{"compound": "CoAl5(BO3)6", "space_group": "P-3", "method": "an optimally tuned hybrid (PBE-based)", "tuned share of exact exchange at short range [%]": 30.7, "spread of the Wannier function that it's tuned on [Å²]": 0.82}
{"compound": "chalcopyrite cadmium tin phosphide", "space_group": "I-42d", "method": "an optimally tuned hybrid (PBE-based)", "tuned share of exact exchange at short range [%]": 20.1, "spread of the Wannier function that it's tuned on [Å²]": 3.82}
{"compound": "Pd2SeI2", "space_group": "P4_12_12", "method": "an optimally tuned hybrid (PBE-based)", "tuned share of exact exchange at short range [%]": 39.4, "spread of the Wannier function that it's tuned on [Å²]": 2.30}
{"compound": "Cs2MgHgCdTe4", "space_group": "I222", "method": "an optimally tuned hybrid (PBE-based)", "tuned share of exact exchange at short range [%]": 34.7, "spread of the Wannier function that it's tuned on [Å²]": 3.28}
{"compound": "Cu2ZnBr4", "space_group": "I-42m", "method": "an optimally tuned hybrid (PBE-based)", "tuned share of exact exchange at short range [%]": 31.4, "spread of the Wannier function that it's tuned on [Å²]": 2.47}
{"compound": "PbSn5O12", "space_group": "Cmmm", "method": "an optimally tuned hybrid (PBE-based)", "tuned share of exact exchange at short range [%]": 25.3, "spread of the Wannier function that it's tuned on [Å²]": 0.88}
{"compound": "NaIrSe2", "space_group": "P-3m1", "method": "an optimally tuned hybrid (PBE-based)", "tuned share of exact exchange at short range [%]": 12.0, "spread of the Wannier function that it's tuned on [Å²]": 1.49}
{"compound": "Hg3V2O6", "space_group": "P-1", "method": "an optimally tuned hybrid (PBE-based)", "tuned share of exact exchange at short range [%]": 34.1, "spread of the Wannier function that it's tuned on [Å²]": 3.68}
{"compound": "CuHgZnAlTe4", "space_group": "I-4", "method": "an optimally tuned hybrid (PBE-based)", "tuned share of exact exchange at short range [%]": 31.4, "spread of the Wannier function that it's tuned on [Å²]": 3.98}
{"compound": "RbBiMo2O8", "space_group": "P-3m1", "method": "an optimally tuned hybrid (PBE-based)", "tuned share of exact exchange at short range [%]": 23.2, "spread of the Wannier function that it's tuned on [Å²]": 1.16}
{"compound": "wurtzite silver bromide", "method": "an optimally tuned hybrid (PBE-based)", "tuned share of exact exchange at short range [%]": 38.5, "spread of the Wannier function that it's tuned on [Å²]": 4.34}
{"compound": "silver niobate", "space_group": "C2/m", "method": "an optimally tuned hybrid (PBE-based)", "tuned share of exact exchange at short range [%]": 39.5, "spread of the Wannier function that it's tuned on [Å²]": 0.83}
{"compound": "Zn7O6S", "space_group": "C2", "method": "an optimally tuned hybrid (PBE-based)", "tuned share of exact exchange at short range [%]": 25.9, "spread of the Wannier function that it's tuned on [Å²]": 1.00}
{"compound": "Mg2In4Ge2AsP7", "space_group": "Cm", "method": "an optimally tuned hybrid (PBE-based)", "tuned share of exact exchange at short range [%]": 23.7, "spread of the Wannier function that it's tuned on [Å²]": 3.31}
{"compound": "Zn2AsI", "space_group": "I-42d", "method": "an optimally tuned hybrid (PBE-based)", "tuned share of exact exchange at short range [%]": 30.7, "spread of the Wannier function that it's tuned on [Å²]": 3.72}
{"compound": "strontium cyanamide", "space_group": "Pnnm", "method": "an optimally tuned hybrid (PBE-based)", "tuned share of exact exchange at short range [%]": 37.5, "spread of the Wannier function that it's tuned on [Å²]": 2.98}